{"formula": "trigonal PtCuAl₃", "sg": "P3m1, #156", "case": "(11-20)-oriented surface, 4.2 Å film", "xc": "r2SCAN meta-GGA", "average nearest-neighbor distance [Å]": 2.501, "film thickness (nucleus to nucleus) [Å]": 2.187, "min. internuclear distance [Å]": 2.487}
{"formula": "orthorhombic KCN", "sg": "Pmmn, #59", "xc": "N12-SX", "calculated minimum direct band gap [eV]": 7.242}
{"formula": "Zr3Pd2Al", "sg": "P4/mmm", "case": "(110) surface, 8.5 Å film", "xc": "HSE06 hybrid DFT", "calculated E_g [eV]": 0.00}
{"formula": "MgZn₂O₃", "case": "(10-10) thin film, about 10 Å thick ({211} on the underlying cubic axes), with Cd for the outermost Zn", "xc": "HSE06+D3(BJ)", "E_vac − E_F [eV]": 5.38}